{"formula": "CoNi4O8", "sg": "C2/m", "xc": "HSE06", "theoretical smallest direct band-gap energy E_g,dir [eV]": 1.87, "crystallographic density D_x [g/cm³]": 5.38, "energy above the lowest-energy combination of other phases [meV/atom]": 175}
{"formula": "SnZnLi2Se4", "sg": "I-4", "case": "(114) surface plane", "xc": "r2SCAN+rVV10", "surface energy γ [J/m^2]": 0.64}
{"formula": "RhInO3 perovskite", "xc": "r2SCAN", "crystallographic density D_x [g/cm³]": 8.00, "energy above the lowest-energy combination of other phases [meV/atom]": 47, "cohesive energy (E_coh) [eV per atom]": 4.60}
{"formula": "scheelite-type barium tungsten oxide", "case": "element: O, hole: whole", "xc": "r2SCAN, with a whole hole", "first-inflection energy of the oxygen K absorption edge with a full 1s core hole [eV]": 531.8, "O K-edge first-peak energy with a full core hole [eV]": 532.2, "O K-edge XANES first-peak cross section (full core hole) [Mb]": 1.495, "position of the oxygen K-edge absorption maximum in the full core-hole (FCH) approximation [eV]": 532.2}
{"formula": "Bi2Cd2Ba3Sb2", "sg": "C2/m", "case": "(10-1) surface plane", "xc": "r2SCAN+rVV10", "surface energy γ [J/m^2]": 0.54}
{"formula": "ordered GeTe0.75Se0.25", "sg": "R3m", "xc": "r2SCAN+rVV10", "modulus of rigidity [GPa]": 26, "E-modulus [GPa]": 64}
{"formula": "α-NaFeO2", "sg": "R-3m", "xc": "Boltzmann equation in r2SCAN+U", "proportion of κ_lat due to intermode phonon tunnelling at 300 K (Boltzmann transport, r²SCAN+U) [%]": 1.94, "r2SCAN+U BTE mode-averaged phonon linewidth normalized by frequency at 300 K [%]": 2.42}
{"formula": "CuP3O9", "sg": "P212121", "case": "(011) surface", "xc": "r2SCAN+U", "surface energy γ [J/m^2]": 0.56}
{"formula": "B2 nickel monoaluminide", "xc": "r2SCAN", "current spin polarization P (majority minus minority) [%]": 0.00, "smallest principal value of the plasma frequency tensor [eV]": 7.34, "largest plasma energy ħω_p along any direction [eV]": 7.34, "resistivity–mean free path product [10⁻¹⁶ Ω m²]": 7.3, "resistivity times electron mean free path along the axis where the product is smallest [10⁻¹⁶ Ω m²]": 7.3, "ρλ figure of merit along the least favorable axis [10⁻¹⁶ Ω m²]": 7.3}
{"formula": "B20 RuGe", "sg": "P2_13", "xc": "r2SCAN0", "ΔH_f [eV per atom]": -0.51}
{"formula": "RuLaGe3", "sg": "I4mm", "xc": "r2SCAN", "incompressibility [GPa]": 105}
{"formula": "Sn3Cd6La2", "sg": "P-62m", "xc": "r2SCAN", "atomic volume [Å^3/atom]": 26.0}
{"formula": "MgCdZn2O4", "sg": "I-42m", "xc": "r2SCAN's bands fitted to HSE06's (with spin-orbit coupling)", "electronic band gap used (HSE06 hybrid functional, spin-orbit effects included) [eV]": 2.47}
{"formula": "Cu2AgSbTe4", "sg": "I-4", "xc": "HSEsol", "total magnetic moment per atom [μ_B/atom]": 0.00}
{"formula": "Os3Co", "sg": "Pmmm", "xc": "r2SCAN+DMFT at 600 K with a fixed double counting", "remark": "with mostly assumed scattering", "paramagnetic-state electron thermal conductivity at 600 K from dynamical mean-field theory [W m-1 K-1]": 48.8}
{"formula": "ordered Ba0.5Ca0.5ZrO3", "sg": "Imm2", "xc": "HSE06", "theoretical bandgap energy [eV]": 5.25}